## AlPO4 (aluminium orthophosphate) in P21
HSE06 with spin-orbit coupling results
Rashba contribution to the spin texture at the conduction band edge (HSE06): 0.00 %

## PbC2N2H7I2Br in P1
HSE06 with spin-orbit coupling results
Rashba contribution to the spin texture at the conduction band edge (HSE06): 98 %
relative weight of the Rashba component in the HSE06 valence-band-edge spin texture: 84 %